Calculated properties

formula & symmetry & functional & formation energy from the elements [eV/atom] \\
\hline
AcAgMo$_2$O$_8$ & P$\bar{3}$m1 & DFT-r2SCAN & -2.25 \\
Ba$_2$Cu$_2$PuSe$_5$ & C2/m & r²SCAN+rVV10 & -1.58 \\
Li$_5$TcO$_6$ & C2/m & DFT-r2SCAN & -1.99 \\
EuPd$_2$Pt$_3$ & P6/mmm & DFT-r2SCAN & -0.61 \\
Ba$_6$RhS$_2$Br$_3$ & C2/m & r²SCAN+rVV10 & -1.83 \\
CsBaNiCl$_6$ & I$\bar{4}$m2 & r²SCAN+U+rVV10 & -1.82 \\
CaNi$_2$O$_4$ & Pnma & r²SCAN+U & -1.67 \\
Zr$_4$AuC$_2$Bi & P$\bar{6}$m2 & DFT-r2SCAN & -0.75 \\
InTi$_3$Se$_6$ & R$\bar{3}$ & r²SCAN+rVV10 & -1.17 \\
Sc$_6$RuZn$_5$ & Cmmm & DFT-r2SCAN & -0.47 \\
Sc$_2$RuCu & Fm$\bar{3}$m & DFT-r2SCAN & -0.47 \\
AgGa$_2$Sn$_2$ & P4/mbm & DFT-r2SCAN & 0.19 \\
ScPt6Zn5 & Cmmm & DFT-r2SCAN & -0.77 \\
Sr$_2$ScHfO$_6$ & C2/m & DFT-r2SCAN & -3.33 \\
BiCmO$_3$ & C2/m & DFT-r2SCAN & -2.39 \\
Y$_8$BTe$_4$S$_3$ & R$\bar{3}$m & r²SCAN+rVV10 & -1.76 \\
Li$_4$CuO$_3$ & Cc & DFT-r2SCAN & -1.64 \\
Sc$_8$C$_5$ & C2/m & DFT-r2SCAN & -0.55 \\
LaFeIn2 & Cmcm & DFT-r2SCAN & -0.26 \\
SrCrIn$_5$ & P4/mmm & DFT-r2SCAN & -0.21 \\
La4MgRu & F-43m & DFT-r2SCAN & -0.24 \\
Y$_2$Ru$_3$Si & R$\bar{3}$m & DFT-r2SCAN & -0.54 \\
MgZrRhIr & F$\bar{4}$3m & DFT-r2SCAN & -0.85 \\
AgInF5 & Immm & DFT-r2SCAN & -2.10 \\
Ba2Mg9In3 & C2/c & DFT-r2SCAN & -0.25 \\
YRh$_2$Si$_2$ & I4/mmm & DFT-r2SCAN & -1.19 \\
Zr$_2$Ga$_2$Al & Fdd2 & DFT-r2SCAN & -0.68 \\
TbAl$_2$Ge$_2$ & P$\bar{3}$m1 & DFT-r2SCAN & -0.50 \\
NaMnInF6 & P42nm & r²SCAN+U & -2.93 \\
Na$_2$MnO$_2$ & C2/c & r²SCAN+U & -1.68 \\
rhodium monoarsenide & P4/nmm & DFT-r2SCAN & -0.41 \\
Sc5Pd6Ag & Immm & DFT-r2SCAN & -0.83 \\